[MACE-MPA-0 (machine-learned potential)] GeSe₂ in P4₁2₁2: ΔHf = -0.22 eV/atom; vs measured: GeSe2 (phase not stated): formation enthalpy -93.2 kJ/mol, or -0.322 eV/atom (single crystal, 298.15 K, mean of two discrepant calorimetric methods, uncertainty 12 kJ/mol, fluorine combustion)
[SevenNet-l3i5 (machine-learned potential)] Fe₆GaSi in P-6m2: ΔHf = -0.23 eV/atom
[GGA-PBEsol] WAu₄ in I4/m: ΔHf = 0.37 eV/atom
[PET-OMat-S (machine-learned potential)] Ta₂W₂Cu in I4/mmm: ΔHf = 0.06 eV/atom
[vdW-DF3-opt2] Ta2P in I4/mcm (remark: doubtful: it includes the strain energy of another functional's geometry): ΔHf = -0.61 eV/atom
[PET-OMat-S (machine-learned potential)] LaCoAl4 in Cmcm: ΔHf = -0.48 eV/atom
[HSE] Ba₅Sb₂OSe in P4/mmm: ΔHf = -1.78 eV/atom
[PBEsol+D3] Ba₂SOCl₂ in C2 (remark: doubtful: it includes the strain energy of another functional's geometry): ΔHf = -2.24 eV/atom
[MACE-MPA-0 (machine-learned potential)] Ti₅Ta₄Ir in P4/mmm: ΔHf = -0.13 eV/atom
[r²SCAN] Ti₅CoSi₂ in P-4m2: ΔHf = -0.45 eV/atom
[HSE] Ca5Bi2O2 in P4/mmm (remark: doubtful: it includes the strain energy of another functional's geometry): ΔHf = -1.88 eV/atom
[r²SCAN] Sn₈S₃Se₄Te in P4/mmm: ΔHf = -0.36 eV/atom
[GGA-PBEsol] Sn₅SSe₄ in I4/m: ΔHf = -0.44 eV/atom
[rev-vdW-DF2] HfAg₃ in Pm-3m (remark: doubtful: it includes the strain energy of another functional's geometry): ΔHf = 0.21 eV/atom
[r²SCAN] Zr₃InN₂ in P6₃/mmc: ΔHf = -1.48 eV/atom
[GGA-PBEsol] CePt in Pm-3m: ΔHf = -0.84 eV/atom; vs measured: CePt (Cmcm): formation enthalpy -207.6 kJ/mol (298 K, high temperature calorimetry)
[MACE-MPA-0 (machine-learned potential)] Cu₃P in Pm-3m: ΔHf = 0.22 eV/atom; vs measured: Cu3P (P63cm): formation enthalpy -36.2 kcal/mol (298 K)
[HSE] PtPd₂Au in P4/mmm: ΔHf = -0.05 eV/atom
[vdW-DF-cx] LuInCl6 in C2/m (remark: doubtful: it includes the strain energy of another functional's geometry): ΔHf = -1.86 eV/atom
[r²SCAN] C₆H₆GaIO₂ in P-1 (remark: doubtful: it includes the strain energy of another functional's geometry): ΔHf = -0.34 eV/atom
[GGA-PBEsol] MgCd₃Zn₂S₆ in Cm: ΔHf = -0.80 eV/atom
[optPBE-vdW] TaTiVMo₅ in I4mm: ΔHf = -0.12 eV/atom
[GGA-PBEsol] Ru3Co2Ni5 in R-3m: ΔHf = 0.29 eV/atom
[PET-OMat-S (machine-learned potential)] Mn₂Co₃ in R-3m: ΔHf = 0.02 eV/atom